Compound & Case & Theory & Remark & log10(θ) at adsorption-desorption equilibrium for the intact molecule, 250 °C, reactions ignored \\
\hline
amorphous SiO$_2$ with 4.1 OH/nm² & bis(ethylbenzene)molybdenum adsorbed on a full inhibitor layer of acetic acid (bound by AcOH + OH* → C2H3O2* + H2O; 3.4 per nm²), 1.45 nm² cell, gas at 10 Pa & transition-state theory on HSE06-D3(BJ)//r²SCAN+rVV10 & not checked against measurements; one patch of a glass that a learned potential made; the slab has a lower form; with estimated vibrations & -8.3 \\